Within r²SCAN, ordered Ge$_{0.5}$Si$_{0.5}$O$_2$ (space group P6$_3$) is found to have a V/N of 16.5 Å³/atom.
ordered Hf$_{0.25}$Zr$_{0.75}$O$_2$ (space group P-4m2) (biaxially strained by +0.75% in the (001) plane) was studied in GGA-PBE (remark: doubtful), where its hole eff. mass (directional harmonic avg.) equals 1.474 mₑ.